First-principles data

## CuY2Ge4 in Amm2, No. 38
r²SCAN+rVV10 results
volume: 19 Å³/atom